Simulation summary

We ran PBEsol on HSE06 geometries on an As-on-O substitution (AsO) in bixbyite diindium trioxide (Ia-3) (charge +2, spin 1/2, about C1 symmetry, nucleus: In with 5 O at 2.08 to 2.22 Å and 1 As at 2.70 Å, 2.7 Å from the atom with the most spin) (remark: this charge is never the stable one; the isotropic part lacks core polarization) and found that its Fermi contact hyperfine parameter a of ¹¹⁵In is 53.8 MHz and its ¹¹⁵In dipolar hyperfine coupling T (A∥ = A_iso + 2T) is 12.3 MHz.
When an In–H defect pair (In_Hf–H_i) in monoclinic hafnium(IV) oxide (P2_1/c) (charge +1, spin 1/2, about C1 symmetry, nucleus: In with 6 O at 2.07 to 2.33 Å, part of the defect, 2.51 Å from the atom with the most spin) is calculated with DD-PBE0 on HSE06 geometries (remark: the isotropic part lacks core polarization), the Fermi contact hyperfine parameter a of ¹¹⁵In is -116 MHz and the ¹¹⁵In dipolar hyperfine coupling T (A∥ = A_iso + 2T) is 2.29 MHz.
We ran r²SCAN on HSE06 geometries on an In antisite on the P site (InP) in InP (indium monophosphide) (charge -1, spin 1/2, about Cs symmetry, nucleus: In with 4 P at 2.55 to 2.56 Å, 6.51 Å from the atom with the most spin, mean of 2 alike) (remark: the isotropic part lacks core polarization; in a test radical the isotropic part was over 25% off the all-electron value) and found that its Fermi contact hyperfine parameter a of ¹¹⁵In is 72.9 MHz and its ¹¹⁵In dipolar hyperfine coupling T (A∥ = A_iso + 2T) is 7.02 MHz.
When a Mg–W defect pair (MgZn–WIn) in InGaZnO4 (indium gallium zinc oxide) (P2/m) (Ga and Zn ordered in rows, charge +2, spin 1/2, on the In site with 6 O at a mean 2.19 Å, about C1 symmetry, nucleus: In with 6 O at 2.13 to 2.29 Å, 3.35 Å from the atom with the most spin, mean of 2 alike) is calculated with PBEsol on HSE06 geometries (remark: sensitive to the k-mesh; the isotropic part lacks core polarization), the Fermi contact hyperfine parameter a of ¹¹⁵In is 685 MHz and the ¹¹⁵In dipolar hyperfine coupling T (A∥ = A_iso + 2T) is 5.69 MHz.
When an Al–In defect pair (AlSn–InSn) in cassiterite (tin(IV) oxide) (charge -1, spin 1/2, about Cs symmetry, nucleus: In with 6 O at 2.11 to 2.31 Å, part of the defect, 2.31 Å from the atom with the most spin) is calculated with DD-PBE0 on HSE06 geometries (remark: the isotropic part lacks core polarization), the Fermi contact hyperfine parameter a of ¹¹⁵In is -49.6 MHz and the ¹¹⁵In dipolar hyperfine coupling T (A∥ = A_iso + 2T) is -2.03 MHz.
When a B–In defect pair (BGa–InGa) in GaN (gallium mononitride) (charge +1, spin 1/2, about C1 symmetry, nucleus: In with 4 N at 2.09 to 2.16 Å, part of the defect, 3.83 Å from the atom with the most spin) is calculated with PBEsol on HSE06 geometries (remark: the isotropic part lacks core polarization), the Fermi contact hyperfine parameter a of ¹¹⁵In is -6.22 MHz and the ¹¹⁵In dipolar hyperfine coupling T (A∥ = A_iso + 2T) is -0.02 MHz.